Calculated properties

Ti₃InS₆ in R3̄
functional: DFT-r2SCAN
mean atomic volume: 23.3 Å³/atom

NaTePO₅ in P1̄
functional: MACE-MPA-0 (machine-learned potential)
mean atomic volume: 14.4 Å³/atom